We ran r²SCAN+rVV10 on C$_4$H$_{11}$NO$_6$P$_2$ (P$\bar{1}$, triclinic) and found that its formation energy is -0.89 eV per atom. When PdVSe4 (Cm) is calculated with r²SCAN+rVV10, the formation energy is -0.54 eV per atom.